Simulation summary

Q: What does DFT-HSE06 give for Co6NiSn2Si2 (P3m1)?
A: The density of electronic states g(E) within roughly 0.4 eV on either side of the Fermi level is 0.272 states/eV per atom, the spin polarisation near the Fermi level is -20.92 % and the largest single-site spin moment (m_max) is 1.913 μ_B.

Task: estimate the OFR2 result for Zr2Co2Hf3Si5 (Pmm2).
Answer: density of electronic states g(E) within roughly 0.4 eV on either side of the Fermi level 0.674 states/eV per atom

Task: estimate the DFT-r2SCAN result for Pt7Mn (I4/mmm).
Answer: density of electronic states g(E) within roughly 0.4 eV on either side of the Fermi level 1.033 states/eV per atom and largest single-site spin moment (m_max) 4.138 μ_B

Task: estimate the DFT-r2SCAN result for TiCr2AlC2 (P63/mmc) (+2.25% shear strain between [11-20] and [0001]).
Answer: density of electronic states g(E) within roughly 0.4 eV on either side of the Fermi level 0.508 states/eV per atom, spin polarisation near the Fermi level 31.06 % and largest single-site spin moment (m_max) 1.568 μ_B

Task: estimate the SG4 result for BiTi2Sc2Sb (Cmmm).
Answer: density of electronic states g(E) within roughly 0.4 eV on either side of the Fermi level 1.107 states/eV per atom and energy relative to the I4mm ordering 1.917 meV per atom

Task: estimate the vdW-DF-cx result for NiGe2 (Cmce) (+0.75% shear strain between [100] and [010]).
Answer: density of electronic states g(E) within roughly 0.4 eV on either side of the Fermi level 0.369 states/eV per atom

Task: estimate the WC result for TaSr6O8 (Fm-3m) (-3% biaxial strain in the (001) plane).
Answer: density of electronic states g(E) within roughly 0.4 eV on either side of the Fermi level 0.306 states/eV per atom

Q: What does DFT-PBEsol give for PtSnS2Te2 (Imm2) (+2% uniaxial strain along [010], other dimensions held)?
A: The density of electronic states g(E) within roughly 0.4 eV on either side of the Fermi level is 0.290 states/eV per atom, the total energy per atom referenced to zero strain is 1.499 meV per atom and the uniaxial stress (+ tensile, − compressive) is 0.968 GPa.

Task: estimate the DFT-HSE06 result for CoRhZr2 (R-3m).
Answer: density of electronic states g(E) within roughly 0.4 eV on either side of the Fermi level 0.470 states/eV per atom and largest single-site spin moment (m_max) 1.861 μ_B

Task: estimate the DFT-r2SCAN result for Sc6AsP2Sb3 (C2/m).
Answer: density of electronic states g(E) within roughly 0.4 eV on either side of the Fermi level 0.197 states/eV per atom

Task: estimate the DFT-PBEsol result for Co4HfGe6 (I-42m) (+1% uniaxial strain along [110], other dimensions held).
Answer: density of electronic states g(E) within roughly 0.4 eV on either side of the Fermi level 0.529 states/eV per atom, total energy per atom referenced to zero strain 0.788 meV per atom and uniaxial stress (+ tensile, − compressive) 2.022 GPa

Q: What does r2SCAN+D3(BJ) give for TaMo4Se10 (P1)?
A: The density of electronic states g(E) within roughly 0.4 eV on either side of the Fermi level is 0.333 states/eV per atom.